chalcopyrite copper indium sulfide(110) surface [I$\bar{4}$2d], 3.9 Å film by PBEsol -> surface energy σ 0.43 J m-2